First-principles data

LiFe2Br6 (C2/c) was studied in r2SCAN+U+rVV10 shifted to the HSE06 gap, where its refractive index along the b axis at 589 nm equals 0.09, its principal refractive index at 589 nm (axis nearly normal to the ab plane) equals 0.07 and its principal refractive index at 589 nm (7° from a) equals 1.96.
Within r2SCAN shifted to the HSE06 gap, K3InF7 (Cm) is found to have a principal refractive index at 589 nm (18° from a) of 1.40, a refractive index (589 nm, 58° from c) of 1.44 and a refractive index along the b axis at 589 nm of 1.55.
Hf2PdPtSn2 (Pm) was studied in r2SCAN shifted to the HSE06 gap, where its refractive index nearly perpendicular to (100) at a wavelength of 589 nm equals 6.01, its refractive index along the b axis at 589 nm equals 6.08 and its refractive index (589 nm, 4° from c) equals 6.16.
Rb3KOs2O8 (P-3m1) was studied in r2SCAN shifted to the HSE06 gap, where its n(E ⊥ c) at 589 nm equals 1.86 and its refractive index for 589 nm light polarised parallel to the c-axis equals 1.91.
Within r2SCAN shifted to the HSE06 gap, Ba3CdSi2O8 (P-3m1) is found to have a n(E ⊥ c) at 589 nm of 1.81 and a refractive index for 589 nm light polarised parallel to the c-axis of 1.85.
CsCuFeF6 (P1) was studied in r2SCAN+U shifted to the HSE06 gap, where its refractive index (589 nm, 57° from c) equals 1.51, its refractive index (589 nm, 43° from c) equals 1.53 and its principal refractive index at 589 nm (5° from a) equals 1.56.
Within r2SCAN shifted to the HSE06 gap+SOC, SrPbBr2F2 (P4mm) is found to have a n(E ⊥ c) at 589 nm of 2.13 and a refractive index for 589 nm light polarised parallel to the c-axis of 2.01.
K2Au2UTe4 (C2/m) was studied in r2SCAN+rVV10 shifted to the HSE06 gap, where its refractive index along the b axis at 589 nm equals 3.05, its principal refractive index at 589 nm (10° from a) equals 3.11 and its refractive index (589 nm, 10° from c) equals 3.20.
Within r2SCAN shifted to the HSE06 gap, Rb2KCdH5 (I4/mcm) is found to have a n(E ⊥ c) at 589 nm of 1.74 and a refractive index for 589 nm light polarised parallel to the c-axis of 1.76.
LiInZrS4 (Imma) was studied in r2SCAN shifted to the HSE06 gap, where its refractive index n along [100] at λ = 589 nm equals 3.16, its refractive index along the b axis at 589 nm equals 2.78 and its refractive index for 589 nm light polarised parallel to the c-axis equals 2.83.
Within r2SCAN+U shifted to the HSE06 gap, AgNi(CO3)2 (C2/c) is found to have a refractive index (589 nm, 16° from c) of 1.63, a principal refractive index at 589 nm (32° from a) of 2.51 and a refractive index along the b axis at 589 nm of 2.67.
Cu3(PO4)2 (P2_1/c) was studied in r2SCAN shifted to the HSE06 gap, where its refractive index (589 nm, 42° from c) equals 1.78, its refractive index along the b axis at 589 nm equals 1.97 and its principal refractive index at 589 nm (22° from a) equals 2.00.